crystal, symmetry, functional, result
CsPS₅Zr, No. 2, r2SCAN+rVV10, first-neighbor distance r(P–S) 1.97 Å; first-neighbor distance r(Zr–S) 2.45 Å; first-neighbor distance r(Cs–S) 3.49 Å
Al₂CoFe₄, No. 166, DFT (r2SCAN), net magnetic moment μ 1.5 Bohr magnetons per atom
BaLiSe₃U, No. 11, hybrid DFT (HSE06), theoretical VBM–CBM gap 0.2 eV
FeBPO4(OH)2, P3221, hybrid DFT (HSE06), largest magnitude of the magnetisation integrated over one Fe-centred atomic sphere 3.53 μB
Ni₆Pt₂W, No. 2, DFT (r2SCAN), tungsten 5d occupation number per atom 5.0; normalized first moment of the occupied W 5d projected density of states about EF -3.70 eV; nickel 3d occupation number per atom 8.8; normalized first moment of the occupied Ni 3d projected density of states about EF -1.98 eV; platinum 5d occupation number per atom 8.9; normalized first moment of the occupied Pt 5d projected density of states about EF -4.22 eV
HfTiZn2In, Amm2, DFT (r2SCAN), indium 5s occupation number per atom 1.2; normalized first moment of the occupied In 5s projected density of states about EF -6.29 eV; indium 5p occupation number per atom 2.7; normalized first moment of the occupied In 5p projected density of states about EF -2.93 eV
Hf₂MgZr₂, No. 63, DFT (r2SCAN), DOS(EF) 0.67 per eV per atom
CsHgGa2Br8, R-3, r2SCAN+rVV10, me* in the ab plane 2.8 m_0
LaAl3Ge2, P63/mmc, DFT (r2SCAN), (ρλ)_max (worst transport axis) 21.0 ×10⁻¹⁶ Ω m²
PRb₃S₄, No. 62, r2SCAN+rVV10, P-site Vzz 0.46 ×10²¹ V/m²; P quadrupolar asymmetry parameter ηQ 0.76
Ca₂Ga₄NiZn₃, No. 115, DFT (r2SCAN), unscreened plasma frequency 5.78 eV; square root of the mean-square Fermi velocity 7.45 ×10⁵ m/s; ρλ 11.3 ×10⁻¹⁶ Ω m²; smallest principal plasma frequency 4.50 eV; largest intraband plasma frequency 6.33 eV; best-axis ρλ 9.38 ×10⁻¹⁶ Ω m²
La₅SSn₃, No. 193, DFT (r2SCAN), Bader partial charge averaged over La sites 1.40 e; Bader partial charge averaged over Sn sites -1.86 e; Bader partial charge averaged over S sites -1.41 e
C7H9NO, P21/c, r2SCAN+rVV10, O-site Vzz 14.4 ×10²¹ V/m²; O quadrupolar asymmetry parameter ηQ 0.65; modulus of the oxygen nuclear quadrupole coupling e²Qq/h 8.91 MHz; highest O NQR frequency 2.50 MHz; N-site Vzz -7.35 ×10²¹ V/m²; N quadrupolar asymmetry parameter ηQ 0.35
Co₇Pt, No. 225, DFT (r2SCAN), μ_0M_s 1.74 T; degree of spin polarisation at the Fermi energy -68 %
Fe₆NiV₅, No. 71, DFT (r2SCAN), volume 12 Å³ per atom
Cl₆GeMgSn, No. 102, r2SCAN+rVV10, volume 26 Å³ per atom
ScZr2In, P4/mmm, DFT (r2SCAN), unscreened free-carrier plasma energy ħω_p 2.92 eV; minimum Drude plasma frequency over polarization directions 2.71 eV; lowest bulk plasmon energy 14.80 eV; LSPR quality factor −ε′/ε″ (λ = 633 nm) 0.49; solar absorptance at zero transmittance 39 %; luminous transmittance T_lum for a 10 nm thin film 28 %
AlAuV₂, No. 139, DFT (r2SCAN), DOS(EF) 0.49 per eV per atom
AlIn₅Mg₄, No. 83, DFT (r2SCAN), interband part of Im ε(ω) at a photon energy of 3 eV 5.9; interband part of Im ε(ω) at a photon energy of 5 eV 1.1
Rb2LiTiF6, Immm, r2SCAN+U, heat of formation -3.4 eV/atom
Ir₄MoNb₃, No. 47, DFT (r2SCAN), R(450 nm) 60 %; R(550 nm) 57 %; R(633 nm) 54 %; R(650 nm) 53 %
C14H10ClNO3S, P-1, r2SCAN+rVV10, Bader partial charge averaged over C sites 0.12 e; Bader partial charge averaged over H sites 0.09 e; Bader partial charge averaged over O sites -1.31 e; Bader partial charge averaged over N sites -1.40 e; Bader partial charge averaged over S sites 3.10 e; Bader partial charge averaged over Cl sites -0.26 e
Al₉Mg₂Y, No. 166, DFT (r2SCAN), heat of formation -0.1 eV/atom
Ca2Pd5As2, P4/mmm, DFT (r2SCAN), volume-normalized absorption cross section of a small nanosphere in water (400–700 nm) 23 μm²/μm³; volume-normalized absorption cross section of a small nanosphere in water (700–1350 nm) 5.5 μm²/μm³